Simulation summary

Within optB88-vdW//r2SCAN+rVV10, the reaction O-H* + Hf(NMe2)4 → O-Hf(NMe2)3* + HNMe2 (Hf(NMe2)4 = tetrakis(dimethylamido)hafnium) at a full inhibitor layer of trimethoxy(phenyl)silane (bound by SiPh(OMe)3 + H* → SiC8H11O2* + CH4O; 2.5 per nm²), less one molecule per cell, on amorphous HfO2 with 6.7 OH per 100 Å² of surface (simulation cell cross-section 1.19 nm²) (remark: not checked against measurements; a surface atom is drawn up, over an unknown barrier; one patch of a glass that a learned potential made; the reference layer relaxed to a lower form) is found to have a ΔEr for forming the adsorbed products from the non-interacting reactants of -1.25 eV and an overall energy change of reaction from isolated reactants to isolated products of -0.97 eV.